Calculated properties

Cs6Cu2Si2Te7Se [Pm] was studied in DD-r2SCANH with spin-orbit coupling, where its computed band gap equals 2.92 eV. Within DFT-HSE06, α-SnS [Pnma, #62] is found to have a computed band gap of 1.36 eV. When it is measured, the band gap is 1.08 eV (orthorhombic). Within HSE06+D3, MgAg₂GeTe₄ [I4̄, #82] is found to have a computed band gap of 1.22 eV. Within DFT-r2SCAN, PdSc₆Te₂ [Pnma, #62] is found to have a computed band gap of 0.00 eV. Within DFT-r2SCAN, ScHf2VMo2C6 [R-3m] is found to have a computed band gap of 0.00 eV. calcite-type AlBO3 [R-3c] was studied in DFT-HSE06, where its computed band gap equals 7.95 eV. Ru₂Ba₃O₁₀ [P3, #143] was studied in DFT-HSE06, where its computed band gap equals 2.23 eV. Within DFT-HSE06, Ta₂SrO₆ [C2/m, #12] is found to have a computed band gap of 5.83 eV. When Ta2SrO6 (phase not stated) is measured, the band gap is 4.4 eV (powder). Al₃BS₆ [P2₁, #4] was studied in DFT-HSE06, where its computed band gap equals 3.83 eV. In2ThO4 [P4/mmm] was studied in DFT-HSE06, where its computed band gap equals 2.31 eV. PbGeTeSe [R3m, #160] was studied in DFT-HSE06, where its computed band gap equals 0.99 eV. CaSnSe2 [R-3m] was studied in r2SCAN+rVV10, where its computed band gap equals 1.21 eV.